First-principles data

rev-vdW-DF2 run on bare silicon (001) surface with a 2×1 reconstruction, band of the Si-Si stretch of Si bonded to three Cl and Si (mixed with the symmetric Si-Cl stretch of Cl bonded to Si; one mode per cell) at the reacting site after the step SiHCl3(g) → SiCl3* + H* (at the two atoms of one dimer (bare Si and bare Si)), in-plane cell area of 2.4 nm² (remark: not checked against measurements; the product may have lower forms) finished: integrated IR absorption intensity per cell, polarised along the surface normal = 6.2 km/mol
DFT-PBEsol run on Q³ α-cristobalite SiO₂(101) surface (4.9 SiOH nm⁻²), band of the Zr-Cl stretch of Cl bonded to Zr (mixed with the skeletal bend at Hf bonded to five O; one mode per cell) at the reacting site after the step Hf-O-H* + ZrCl4 → Hf-O-ZrCl3* + HCl (earlier: HfCl4 binds at O-H and loses Cl as HCl, then H2O replaces the grafted group's Cl with OH, releasing HCl (three times)), in-plane cell area of 1.6 nm² (remark: not checked against measurements; the product may have lower forms; less sure, as it couples to atoms that were held) finished: integrated IR absorption intensity per cell, polarised along the surface normal = 0.4 km/mol
DFT-PBEsol run on β-Si₃N₄(0001) functionalized with NH₂ at 6.0/nm² and NH at 6.0/nm², band of the antisymmetric N-H stretch of weakly hydrogen-bonded NH2 bonded to Hf and Si (one mode per cell) at the reacting site before the step N-HfCl3* + NH3 → N-HfCl2(NH2)* + HCl (earlier: HfCl4 binds at N-H and loses Cl as HCl), in-plane cell area of 1.5 nm² (remark: not checked against measurements; rough, from few k-points) finished: integrated IR absorption intensity per cell, summed over both in-plane polarisations = 140 km/mol